formula, symmetry, case, theory, calculated E_gap [eV], observed
Na3V6N11, No. 100, at 4 GPa, PBEsol, 0.8, -
Sr2HfZrO6, Pmna, -, SCAN, 4.2, -
Ag3Sb, P63/mmc, -, LDA, 0.0, "Ag3Sb (phase not stated): band gap 0 eV (metallic, no gap)"
ZrSiO4, No. 47, at 5 GPa, r2SCAN, 2.0, "ZrSiO4 (body-centred tetragonal, I41/amd) at ambient pressure: band gap 6.5 eV (approximate)"
ordered In0.5Al0.5P0.5Sb0.5, No. 25, -, PBE, 0.2, -
MgTe, P63mc, +2% uniaxial strain along [11-20], PBEsol, 2.3, unstrained MgTe (phase not stated): band gap 3.49 eV
SnSi2, No. 44, +1.12% shear strain between [010] and [001], PBE, 0.3, -
VGe2As, -, "sheet, +0.5% biaxial strain in its plane", r²SCAN+rVV10, 0.0, -
Ta3Ni2Al4, C222, -, LDA, 0.0, -
MoTe2, -, "two-dimensional (2D) nanosheet, +1.6% uniaxial strain in its plane, at right angles to a shortest lattice vector", PBEsol, 1.2, -
ZrPtSi, No. 62, +5.4% shear strain between [001] and [010], HSE06, 0.0, -
Rb2KAsF6, No. 225, -, HSE06@PBE, 6.0, -